Calculated properties

1. OsBiSe (#14), (010) facet, 9.6 Å film: DFT (r2SCAN) nearest-neighbor distance averaged over all atoms 2.506 angstrom, film thickness (nucleus to nucleus) 8.422 angstrom, minimum interatomic distance 2.354 angstrom
2. Ag2O3 (Fdd2), (110) surface, 8.1 Å film: DFT (r2SCAN) nearest-neighbor distance averaged over all atoms 1.885 angstrom, film thickness (nucleus to nucleus) 7.575 angstrom, minimum interatomic distance 1.310 angstrom
3. RbCo3O6 (#12), (010) facet, 16.8 Å film: DFT-PBEsol nearest-neighbor distance averaged over all atoms 1.937 angstrom, film thickness (nucleus to nucleus) 15.27 angstrom, minimum interatomic distance 1.728 angstrom
4. Ag2CuAl2 (#44), (010) facet, 5.6 Å film: DFT (r2SCAN) nearest-neighbor distance averaged over all atoms 2.604 angstrom, film thickness (nucleus to nucleus) 3.997 angstrom, minimum interatomic distance 2.514 angstrom
5. La3Ni4Si2 (#12), (010) facet, 8.0 Å film: DFT (r2SCAN) nearest-neighbor distance averaged over all atoms 2.439 angstrom, film thickness (nucleus to nucleus) 6.206 angstrom, minimum interatomic distance 2.188 angstrom
6. BaMgAu, (101) film, about 12 Å thick (on the ordered crystal's own axes), with Ge for the outermost Au: DFT-PBEsol nearest-neighbor distance averaged over all atoms 2.912 angstrom, thickness between the outermost atoms 10.70 angstrom, distance from a substituent to the closest unsubstituted atom of the slab 2.603 angstrom
7. ZrGa2Al3 (#15), (001) facet, 3.9 Å film: DFT (r2SCAN) nearest-neighbor distance averaged over all atoms 2.638 angstrom, film thickness (nucleus to nucleus) 2.559 angstrom, minimum interatomic distance 2.557 angstrom
8. TiNi3Al4 (#139), (100) facet, 9.7 Å film: DFT (r2SCAN) nearest-neighbor distance averaged over all atoms 2.451 angstrom, film thickness (nucleus to nucleus) 8.008 angstrom, minimum interatomic distance 2.353 angstrom
9. TiNb2V (#216), (110) facet, 9.0 Å film: DFT (r2SCAN) nearest-neighbor distance averaged over all atoms 2.692 angstrom, film thickness (nucleus to nucleus) 6.747 angstrom, minimum interatomic distance 2.647 angstrom
10. CeNi2As2 (P4/nmm), (100) surface, 8.3 Å film: DFT (r2SCAN) nearest-neighbor distance averaged over all atoms 2.433 angstrom, film thickness (nucleus to nucleus) 6.970 angstrom, minimum interatomic distance 2.308 angstrom
11. triclinic thallium antimony sulfide, (100) facet, 8.6 Å film: hybrid DFT (HSE06) nearest-neighbor distance averaged over all atoms 2.563 angstrom, film thickness (nucleus to nucleus) 6.843 angstrom, minimum interatomic distance 2.328 angstrom
12. CrMn2Ga (#123), (110) facet, 4.0 Å film: DFT (r2SCAN) nearest-neighbor distance averaged over all atoms 2.713 angstrom, film thickness (nucleus to nucleus) 3.156 angstrom, minimum interatomic distance 2.680 angstrom
13. Cd2OSe (#36), (100) facet, 9.3 Å film: DFT (r2SCAN) nearest-neighbor distance averaged over all atoms 2.255 angstrom, film thickness (nucleus to nucleus) 8.132 angstrom, minimum interatomic distance 2.011 angstrom
14. CrPt3 (#194), (0001) facet, 11.2 Å film: DFT (r2SCAN) nearest-neighbor distance averaged over all atoms 2.729 angstrom, film thickness (nucleus to nucleus) 9.124 angstrom, minimum interatomic distance 2.705 angstrom
15. Nb2Ti3C5 (#12), (100) facet, 8.9 Å film: DFT (r2SCAN) nearest-neighbor distance averaged over all atoms 2.069 angstrom, film thickness (nucleus to nucleus) 7.690 angstrom, minimum interatomic distance 1.995 angstrom
16. CaPS3 (R-3), sheet, 4 layers: HSE06+D3 nearest-neighbor distance averaged over all atoms 2.184 angstrom, thickness between the outermost atoms 23.29 angstrom, average layer spacing d_avg 6.652 angstrom
17. lithium aluminum selenide (#33), (010) facet, 4.1 Å film: hybrid DFT (HSE06) nearest-neighbor distance averaged over all atoms 2.537 angstrom, film thickness (nucleus to nucleus) 2.158 angstrom, minimum interatomic distance 2.461 angstrom
18. FrAgF5 (#12), (100) facet, 4.4 Å film: DFT (r2SCAN) nearest-neighbor distance averaged over all atoms 2.132 angstrom, film thickness (nucleus to nucleus) 2.607 angstrom, minimum interatomic distance 1.912 angstrom
19. Ca2RhZn3 (#194), (10-10) facet, 13.8 Å film: DFT (r2SCAN) nearest-neighbor distance averaged over all atoms 2.760 angstrom, film thickness (nucleus to nucleus) 12.61 angstrom, minimum interatomic distance 2.526 angstrom
20. ErSeI (#59), sheet, 1 layer: rVV10 (remark: not the ground state) nearest-neighbor distance averaged over all atoms 2.909 angstrom, thickness between the outermost atoms 6.667 angstrom, lattice parameter a 4.248 angstrom, b lattice parameter 5.639 angstrom
21. Pd4AuIn (#12), (010) facet, 5.9 Å film: DFT (r2SCAN) nearest-neighbor distance averaged over all atoms 2.772 angstrom, film thickness (nucleus to nucleus) 3.912 angstrom, minimum interatomic distance 2.760 angstrom
22. Ta2SnO6 (#12), (010) facet, 7.7 Å film: hybrid DFT (HSE06) nearest-neighbor distance averaged over all atoms 1.892 angstrom, film thickness (nucleus to nucleus) 5.928 angstrom, minimum interatomic distance 1.828 angstrom
23. TaRh (#51), (100) facet, 20.4 Å film: DFT (r2SCAN) nearest-neighbor distance averaged over all atoms 2.698 angstrom, film thickness (nucleus to nucleus) 18.36 angstrom, minimum interatomic distance 2.625 angstrom
24. Ca2Cu3Zn (P63/mmc), (10-10) surface, 13.8 Å film: DFT (r2SCAN) nearest-neighbor distance averaged over all atoms 2.669 angstrom, film thickness (nucleus to nucleus) 12.71 angstrom, minimum interatomic distance 2.437 angstrom